{"formula": "Sc2C", "sg": "#164", "xc": "DFT (PBEsol)", "enthalpy of formation [eV/atom]": -0.47}